{"formula": "L12 ScIr3", "sg": "Pm-3m", "case": "neutral Sc vacancy, 32-atom cell", "xc": "r2SCAN+SOC", "density of states N(E) averaged over approximately EF ± 0.4 eV [states/eV per atom]": 0.883}
{"formula": "Mo5 Ti2 V1", "sg": "I4/mmm", "xc": "LDA", "density of states N(E) averaged over approximately EF ± 0.4 eV [states/eV per atom]": 1.037}
{"formula": "C4 Nb3 Ti5", "sg": "Cm", "case": "neutral vacant Ti site (site 3 of 4), periodic cell with 24 atoms", "xc": "WC", "density of states N(E) averaged over approximately EF ± 0.4 eV [states/eV per atom]": 0.586}
{"formula": "Nb2GaN", "sg": "P63/mmc", "xc": "PBEsol", "density of states N(E) averaged over approximately EF ± 0.4 eV [states/eV per atom]": 0.489}
{"formula": "Ge1 Pd1 Pt1", "sg": "I-4m2", "case": "Co incorporated on the Pt sublattice, 25% Co substitution", "xc": "HSE06", "density of states N(E) averaged over approximately EF ± 0.4 eV [states/eV per atom]": 0.290}
{"formula": "Au1 Ni1 Pt4", "sg": "P4/mmm", "case": "neutral vacant Pt site (next to 4 Ni and 8 Pt), periodic cell with 24 atoms", "xc": "r2SCAN", "density of states N(E) averaged over approximately EF ± 0.4 eV [states/eV per atom]": 0.929, "spin polarization near EF [%]": -11.77, "total spin magnetic moment of the cell [μ_B]": 6.234, "highest spin magnetic moment among all atomic sites [μ_B]": 1.052}
{"formula": "Al5 Co2 Rh2 Ru1", "sg": "P2/m", "xc": "PBEsol", "density of states N(E) averaged over approximately EF ± 0.4 eV [states/eV per atom]": 0.291, "Ru3Co2Al5–Rh3Co2Al5 mixing energy (P2/m endmembers as reference) [meV/atom]": -21.59}
{"formula": "C2 Hf1 N1 Zr2", "sg": "P3m1", "xc": "r2SCAN", "density of states N(E) averaged over approximately EF ± 0.4 eV [states/eV per atom]": 0.163}